Q: What does DFT-r2SCAN give for rhombohedral Al2BGaP4 (space group R3m, No. 160) (+2.4% (0001) biaxial strain, out-of-plane dimension fixed)?
A: The strain energy per atom is 14.47 meV per atom and the avg. in-plane stress (+ = tension) is 5.021 GPa.

Task: estimate the vdW-DF-cx result for monoclinic As2BiGe2Mg2P (space group C2, No. 5) (remark: doubtful: the gap is so narrow that the bands may be inverted).
Answer: CBM effective mass 0.04 m₀

Task: estimate the DFT (LDA) result for rhombohedral Mg4OTe7 (space group R3, No. 146) (remark: doubtful: the gap is so narrow that the bands may be inverted).
Answer: hole conductivity effective mass (directional harmonic mean) 0.377 m₀

Q: What does DFT-PBEsol give for Ca2AlCoO5 (space group P1) (remark: not the ground state)?
A: The D(E) averaged from about 0.4 eV below to about 0.4 eV above EF is 0.370 states/eV per atom, the spin polarization near EF is -65.69 %, the highest spin magnetic moment among all atomic sites is 2.631 Bohr magnetons and the formation energy referenced to the Ima2 phases of Ca2Al2O5 and Ca2Co2O5 is 37.85 meV per atom.

Q: What does r2SCAN+D3(BJ) give for Ag2Bi2O2SSe (space group P4mm)?
A: The formation enthalpy is -0.8 eV per atom.

Task: estimate the BEEF-vdW result for cubic AlHfIrMg (space group F-43m, No. 216).
Answer: formation enthalpy -0.6 eV per atom

Q: What does DFT-PBEsol give for MnZn3O4 (space group P-43m)?
A: The theoretical E_gap is 0.0 eV.

Q: What does DFT-HSE06 give for tetragonal GeN2Sr (space group I-42d, No. 122)?
A: The atomic volume is 14 Å^3/atom.

Task: estimate the GW (G₀W₀@HSE06) result for Sc3GaO6 (space group P-3m1).
Answer: theoretical E_gap 4.7 eV

Q: What does DD-PBE0 give for Mg3Hf2TiIr3Al3 (space group Imm2)?
A: The theoretical Eg (direct) is 1.553 eV.

Q: What does DFT-PBEsol give for trigonal Ag2CuPt3 (space group P-3m1, No. 164) (remark: without LO-TO splitting)?
A: The highest Γ-point phonon frequency is 246 cm⁻¹.

Task: estimate the DFT-PBEsol result for HfPtNiZn (space group F-43m) (-1% biaxial strain in the (111) plane).
Answer: wavenumber of the lowest-lying optical phonon at the Brillouin zone centre (negative if imaginary) 105.9 cm⁻¹

Q: What does PET-MAD-S 1.6 (machine-learned potential) give for orthorhombic MoNZr2 (space group Immm, No. 71)?
A: The atomic volume is 16 Å^3/atom.

Task: estimate the DFT-PBEsol result for monoclinic Cu2Lu2S3Se3Sr2 (space group Cm, No. 8) (+1.5% [010] uniaxial strain).
Answer: atomic volume 22 Å^3/atom

Task: estimate the HSE06+D3(BJ) result for RaAl2Br6 (space group R3).
Answer: theoretical E_gap 4.3 eV

Q: What does SOGGA11-X give for AgIn3P2Se2 (space group P-4m2)?
A: The theoretical E_gap is 2.8 eV.

Task: estimate the PET-OMat-S (machine-learned potential) result for orthorhombic NiSn4 (space group Fmmm, No. 69).
Answer: formation enthalpy -0.1 eV per atom

Q: What does DFT-HSE06 give for monoclinic BeBrCl3Cu2 (space group Cm, No. 8)?
A: The unit-cell parameter a is 7.845 Å, the b-axis length is 7.978 Å, the c lattice constant is 6.213 Å, the theoretical density is 3.466 g/cm^3, the average distance from each atom to its closest neighbor is 2.145 Å and the conventional unit cell angle β is 127.4 degrees.

Q: What does B3LYP give for cubic InPO4 (indium phosphate) (space group F-43m, No. 216)?
A: The theoretical Eg (direct) is 5.230 eV, the Hill-averaged shear modulus GH is 13.59 GPa, the VRH Young's modulus is 38.92 GPa, the c11 is 104.9 GPa, the c12 is 91.56 GPa and the c44 is 21.76 GPa.

Q: What does DFT-HSE06 give for orthorhombic CrIr5 (space group Cmmm, No. 65)?
A: The atomic volume is 14 Å^3/atom.

Task: estimate the DFT-HSE06 result for AlAsO4 (space group P3121).
Answer: theoretical E_gap 6.3 eV

Q: What does PET-OMat-S+D3(BJ) (machine-learned potential) give for In2IClBr4 (space group P1)?
A: The atomic volume is 32 Å^3/atom.

Q: What does DFT (LDA) give for Rb2MoOBr5 (space group I4mm) (remark: doubtful: the gap is so narrow that the bands may be inverted)?
A: The CBM effective mass is 1.34 m₀.

Task: estimate the DFT (LDA) result for W3Mn (space group Cmmm) (remark: doubtful: it includes the strain energy of another functional's geometry).
Answer: formation enthalpy 0.1 eV per atom